DFT results

Q: What does DFT (r2SCAN) give for MgSbF5 [P2_1/c]?
A: The electrons per atom (filled shells, Sb 5s) is 1.7, the band centre from the valence band top (filled shells, Sb 5s) is -5.05 eV, the electrons per atom (filled shells, Sb 5p) is 1.1, the band centre from the valence band top (filled shells, Sb 5p) is -4.38 eV, the electrons per atom (filled shells, F 2p) is 5.7 and the band centre from the valence band top (filled shells, F 2p) is -3.65 eV.

Task: estimate the r2SCAN+U result for SrMnSi4O10 [P4/ncc].
Answer: electrons per atom (filled shells, Mn 3d) 5.1, band centre from the valence band top (filled shells, Mn 3d) -3.14 eV, electrons per atom (filled shells, Si 3p) 0.9, band centre from the valence band top (filled shells, Si 3p) -6.91 eV, electrons per atom (filled shells, O 2p) 5.2 and band centre from the valence band top (filled shells, O 2p) -4.91 eV

Q: What does DFT (r2SCAN) give for Na3RhH6 [Pnma]?
A: The electrons per atom (filled shells, Rh 4d) is 8.4, the band centre from the valence band top (filled shells, Rh 4d) is -0.92 eV, the electrons per atom (filled shells, H 1s) is 1.3 and the band centre from the valence band top (filled shells, H 1s) is -1.89 eV.

Task: estimate the DFT (r2SCAN) result for Ba2PdAu3 [Pmm2].
Answer: electrons per atom (filled shells, Ba 5p) 6.0, band centre from the Fermi level (filled shells, Ba 5p) -13.73 eV, electrons per atom (filled shells, Pd 4d) 9.6, band centre from the Fermi level (filled shells, Pd 4d) -2.15 eV, electrons per atom (filled shells, Au 5d) 9.8 and band centre from the Fermi level (filled shells, Au 5d) -4.31 eV

Task: estimate the DFT (r2SCAN) result for V2Fe5 [I4/mmm].
Answer: electrons per atom (filled shells, V 3d) 4.0, band centre from the Fermi level (filled shells, V 3d) -1.81 eV, electrons per atom (filled shells, Fe 3d) 6.8 and band centre from the Fermi level (filled shells, Fe 3d) -2.41 eV

Q: What does DFT (r2SCAN) give for CuAg2Zn5 [I4/mmm]?
A: The electrons per atom (filled shells, Cu 3d) is 9.8, the band centre from the Fermi level (filled shells, Cu 3d) is -3.52 eV, the electrons per atom (filled shells, Ag 4d) is 9.9, the band centre from the Fermi level (filled shells, Ag 4d) is -5.49 eV, the electrons per atom (filled shells, Zn 3d) is 10 and the band centre from the Fermi level (filled shells, Zn 3d) is -7.94 eV.

Task: estimate the DFT (r2SCAN) result for Hg2CdF6 [P4_2/mnm].
Answer: electrons per atom (filled shells, Hg 5d) 9.9, band centre from the valence band top (filled shells, Hg 5d) -3.85 eV, electrons per atom (filled shells, Cd 4d) 9.9, band centre from the valence band top (filled shells, Cd 4d) -5.49 eV, electrons per atom (filled shells, F 2p) 5.7 and band centre from the valence band top (filled shells, F 2p) -2.64 eV

Q: What does r2SCAN+rVV10 give for TlSrIn2Br5 [Cmc21]?
A: The electrons per atom (filled shells, Br 4p) is 5.5 and the band centre from the valence band top (filled shells, Br 4p) is -2.49 eV.

Task: estimate the r2SCAN+U result for Bi2NiSbO8 [Cmmm].
Answer: electrons per atom (filled shells, Sb 5s) 0.7, band centre from the Fermi level (filled shells, Sb 5s) -9.44 eV, electrons per atom (filled shells, Sb 5p) 1.1, band centre from the Fermi level (filled shells, Sb 5p) -6.09 eV, electrons per atom (filled shells, O 2p) 5.0 and band centre from the Fermi level (filled shells, O 2p) -3.98 eV

Q: What does DFT (r2SCAN) give for La2Mg4RhPd [Amm2]?
A: The electrons per atom (filled shells, Pd 4d) is 9.5 and the band centre from the Fermi level (filled shells, Pd 4d) is -3.37 eV.

Q: What does DFT (r2SCAN) give for Y2CoCuAl4 [Amm2]?
A: The electrons per atom (filled shells, Y 4d) is 2.2, the band centre from the Fermi level (filled shells, Y 4d) is -2.11 eV, the electrons per atom (filled shells, Co 3d) is 8.0, the band centre from the Fermi level (filled shells, Co 3d) is -1.45 eV, the electrons per atom (filled shells, Cu 3d) is 9.7 and the band centre from the Fermi level (filled shells, Cu 3d) is -3.90 eV.

Q: What does DFT (r2SCAN) give for TiCr2P3 [Pm]?
A: The electrons per atom (filled shells, Ti 3d) is 2.9, the band centre from the Fermi level (filled shells, Ti 3d) is -2.73 eV, the electrons per atom (filled shells, Cr 3d) is 5.0, the band centre from the Fermi level (filled shells, Cr 3d) is -2.58 eV, the electrons per atom (filled shells, P 3p) is 3.8 and the band centre from the Fermi level (filled shells, P 3p) is -3.83 eV.

Task: estimate the DFT (r2SCAN) result for Li4Ga3Si3O12Br [P-43n].
Answer: electrons per atom (filled shells, O 2p) 5.1, band centre from the valence band top (filled shells, O 2p) -2.53 eV, electrons per atom (filled shells, Br 4p) 5.7 and band centre from the valence band top (filled shells, Br 4p) -0.05 eV

Task: estimate the DFT (r2SCAN) result for LiRuPdSi [F-43m].
Answer: electrons per atom (filled shells, Ru 4d) 7.7, band centre from the Fermi level (filled shells, Ru 4d) -2.11 eV, electrons per atom (filled shells, Pd 4d) 9.3, band centre from the Fermi level (filled shells, Pd 4d) -3.95 eV, electrons per atom (filled shells, Si 3p) 2.8 and band centre from the Fermi level (filled shells, Si 3p) -4.19 eV

Q: What does DFT (r2SCAN) give for Ca2ZnSnO5 [Cmc21]?
A: The electrons per atom (filled shells, O 2p) is 5.2 and the band centre from the valence band top (filled shells, O 2p) is -2.05 eV.

Q: What does DFT (r2SCAN) give for Tl3MnSc3S8 [R-3m]?
A: The electrons per atom (filled shells, Tl 6s) is 1.8, the band centre from the Fermi level (filled shells, Tl 6s) is -4.80 eV, the electrons per atom (filled shells, Tl 6p) is 0.9, the electrons per atom (filled shells, Mn 3d) is 5.2, the band centre from the Fermi level (filled shells, Mn 3d) is -3.86 eV and the electrons per atom (filled shells, Sc 3d) is 1.6.

Task: estimate the DFT (r2SCAN) result for Cu2MgO4 [P3m1].
Answer: electrons per atom (filled shells, Cu 3d) 8.9, band centre from the Fermi level (filled shells, Cu 3d) -3.74 eV, electrons per atom (filled shells, O 2p) 5.1 and band centre from the Fermi level (filled shells, O 2p) -3.30 eV

Task: estimate the DFT (r2SCAN) result for KIn4S5Cl [P2_1/m].
Answer: electrons per atom (filled shells, K 3p) 6.0, band centre from the valence band top (filled shells, K 3p) -13.11 eV, electrons per atom (filled shells, In 5s) 1.0, band centre from the valence band top (filled shells, In 5s) -5.38 eV, electrons per atom (filled shells, In 5p) 1.5 and electrons per atom (filled shells, S 3p) 4.7

Task: estimate the DFT (r2SCAN) result for Ir4Sn3Ge [Pm].
Answer: electrons per atom (filled shells, Ge 4s) 1.5, band centre from the Fermi level (filled shells, Ge 4s) -9.22 eV, electrons per atom (filled shells, Ge 4p) 2.6 and band centre from the Fermi level (filled shells, Ge 4p) -4.06 eV

Q: What does DFT (r2SCAN) give for Sc3Cu3GeSi2 [P-62m]?
A: The electrons per atom (filled shells, Ge 4p) is 3.6, the band centre from the Fermi level (filled shells, Ge 4p) is -3.19 eV, the electrons per atom (filled shells, Si 3p) is 3.5 and the band centre from the Fermi level (filled shells, Si 3p) is -2.96 eV.

Task: estimate the DFT (r2SCAN) result for BaCa2Pd [Cmcm].
Answer: electrons per atom (filled shells, Ba 5p) 6.0, band centre from the Fermi level (filled shells, Ba 5p) -14.25 eV, electrons per atom (filled shells, Pd 4d) 9.7 and band centre from the Fermi level (filled shells, Pd 4d) -2.92 eV

Q: What does DFT (r2SCAN) give for Pd2HfIn [Fm-3m]?
A: The electrons per atom (filled shells, Pd 4d) is 9.2, the band centre from the Fermi level (filled shells, Pd 4d) is -3.70 eV, the electrons per atom (filled shells, Hf 5d) is 2.8, the band centre from the Fermi level (filled shells, Hf 5d) is -2.94 eV, the electrons per atom (filled shells, In 5s) is 1.1 and the band centre from the Fermi level (filled shells, In 5s) is -6.58 eV.

Task: estimate the r2SCAN+rVV10 result for C14H16CdCl4N2 [P2_1/c].
Answer: electrons per atom (filled shells, N 2p) 3.9, band centre from the valence band top (filled shells, N 2p) -8.04 eV, electrons per atom (filled shells, H 1s) 0.6, band centre from the valence band top (filled shells, H 1s) -6.41 eV, electrons per atom (filled shells, Cd 4d) 10 and band centre from the valence band top (filled shells, Cd 4d) -6.98 eV

Q: What does r2SCAN+U+rVV10 give for BiMn2I8 [C2/m]?
A: The electrons per atom (filled shells, Bi 6s) is 2.0, the band centre from the valence band top (filled shells, Bi 6s) is -10.31 eV, the electrons per atom (filled shells, Bi 6p) is 2.3, the electrons per atom (filled shells, Mn 3d) is 5.3, the band centre from the valence band top (filled shells, Mn 3d) is -3.68 eV and the electrons per atom (filled shells, I 5p) is 5.3.

Q: What does r2SCAN+rVV10 give for cubic Rb3Bi?
A: The electrons per atom (filled shells, Rb 4p) is 6.0, the band centre from the valence band top (filled shells, Rb 4p) is -12.43 eV, the electrons per atom (filled shells, Bi 6s) is 1.8, the band centre from the valence band top (filled shells, Bi 6s) is -8.92 eV, the electrons per atom (filled shells, Bi 6p) is 4.7 and the band centre from the valence band top (filled shells, Bi 6p) is -0.36 eV.

Task: estimate the DFT (r2SCAN) result for Cu4Au3Ga4 [P1].
Answer: electrons per atom (filled shells, Cu 3d) 9.8, band centre from the Fermi level (filled shells, Cu 3d) -3.04 eV, electrons per atom (filled shells, Au 5d) 9.6, band centre from the Fermi level (filled shells, Au 5d) -5.26 eV, electrons per atom (filled shells, Ga 4s) 1.3 and band centre from the Fermi level (filled shells, Ga 4s) -6.65 eV

Q: What does DFT (r2SCAN) give for TlTi5Se8 [C2/m]?
A: The electrons per atom (filled shells, Tl 6s) is 1.9, the band centre from the Fermi level (filled shells, Tl 6s) is -5.93 eV, the electrons per atom (filled shells, Tl 6p) is 0.9, the electrons per atom (filled shells, Ti 3d) is 2.8, the band centre from the Fermi level (filled shells, Ti 3d) is -2.66 eV and the electrons per atom (filled shells, Se 4p) is 4.6.

Task: estimate the DFT (r2SCAN) result for HfZr3N [Pm-3m].
Answer: electrons per atom (filled shells, Hf 5d) 2.9, band centre from the Fermi level (filled shells, Hf 5d) -1.11 eV, electrons per atom (filled shells, Zr 4d) 2.9, band centre from the Fermi level (filled shells, Zr 4d) -1.77 eV, electrons per atom (filled shells, N 2p) 4.1 and band centre from the Fermi level (filled shells, N 2p) -4.44 eV

Task: estimate the DFT (r2SCAN) result for BaCu4Sb2 [R-3m].
Answer: electrons per atom (filled shells, Ba 5p) 6.0, band centre from the Fermi level (filled shells, Ba 5p) -14.16 eV, electrons per atom (filled shells, Cu 3d) 9.8, band centre from the Fermi level (filled shells, Cu 3d) -3.18 eV, electrons per atom (filled shells, Sb 5s) 1.7 and band centre from the Fermi level (filled shells, Sb 5s) -9.98 eV

Q: What does DFT (r2SCAN) give for TaRhGa [P-62m]?
A: The electrons per atom (filled shells, Ta 5d) is 3.9, the band centre from the Fermi level (filled shells, Ta 5d) is -2.86 eV, the electrons per atom (filled shells, Rh 4d) is 8.2, the band centre from the Fermi level (filled shells, Rh 4d) is -3.47 eV, the electrons per atom (filled shells, Ga 4s) is 1.1 and the band centre from the Fermi level (filled shells, Ga 4s) is -7.68 eV.

Q: What does r2SCAN+rVV10 give for Cs4NdAc3S8 [R-3m]?
A: The electrons per atom (filled shells, Cs 5p) is 5.9, the band centre from the valence band top (filled shells, Cs 5p) is -7.49 eV, the electrons per atom (filled shells, Nd 5d) is 1.7, the electrons per atom (filled shells, Ac 6d) is 1.7, the electrons per atom (filled shells, Ac 5f) is 0.5 and the band centre from the valence band top (filled shells, Ac 5f) is -1.87 eV.

Q: What does r2SCAN+rVV10 give for C4H16Cl6N2Sn [Pnnm]?
A: The electrons per atom (filled shells, Sn 5p) is 1.1, the band centre from the valence band top (filled shells, Sn 5p) is -2.92 eV, the electrons per atom (filled shells, C 2p) is 3.1, the band centre from the valence band top (filled shells, C 2p) is -4.29 eV, the electrons per atom (filled shells, Cl 3p) is 5.5 and the band centre from the valence band top (filled shells, Cl 3p) is -1.11 eV.